Calculated properties

Crystal	Space group	Case	Theory	Remark	Result	experiment
(100) AlAg2Au5 surface	Pbam	film thickness 5.6 Å	MGGAC	-	mean density of states in a window of roughly ±0.2 eV centred on EF 0.361 states/eV per atom	-
In3Sc2Y3N8	Cm	neutral missing N atom (VN) (site 8 of 8), 32-atom supercell, elemental reference states	DFT-PBEsol	-	formation enthalpy 2.3 eV	-
PtZn8	I4/mmm	-	DFT (r2SCAN)	-	mean density of states in a window of roughly ±0.4 eV centred on EF 0.245 states/eV per atom	-
Li2SiTeSe2	Cmc21	-	DFT (r2SCAN)	-	formation energy from the elements -0.9 eV/atom	-
(11-20) OsCrTlO6 surface	P312	film thickness 5.1 Å	HISS	-	magnetic moment per atom 0.1 μB/atom	-
CuAgHf2	P4mm	-	BLYP	doubtful: it includes the strain energy of another functional's geometry	formation energy from the elements -0.1 eV/atom	-
hexagonal Sb2Te	P-3m1	As replacing Sb (AsSb) (site 1 of 3), 1 of 24 replaced	HSE06+D3(BJ)	doubtful: it includes the strain energy of another functional's geometry	substitution energy 0.1 eV	-
NbTa2	P-3m1	-	PET-MAD-S 1.6 (machine-learned potential)	-	shear modulus (VRH average) 26.27 GPa; Young's modulus (Voigt–Reuss–Hill average) 73.64 GPa; elastic tensor component C11 166.8 GPa; elastic tensor component C12 107.7 GPa; elastic tensor component C13 100.0 GPa; elastic tensor component C33 174.8 GPa	-
Ti3Sc5N8	R-3m	-	DFT (r2SCAN)	-	mean density of states in a window of roughly ±0.4 eV centred on EF 0.263 states/eV per atom	-
In4HgP4S	R3m	Cd replacing In (CdIn) (site 2 of 4), 1 of 16 replaced	PET-OMAD-S (machine-learned potential)	-	substitution energy 0.8 eV	-
(11-20) YKO2 surface	P6_3/mmc	film thickness 5.1 Å	DFT (r2SCAN)	-	electron affinity (EA) 1.0 eV	-
(100) Cu2O surface	Cmcm	film thickness 5.5 Å	DFT (r2SCAN)	-	calculated Eg 0.4 eV	bulk Cu2O (phase not stated): band gap = 2.1 eV (298 K, from conductivity slope or optical absorption edge, not stated which)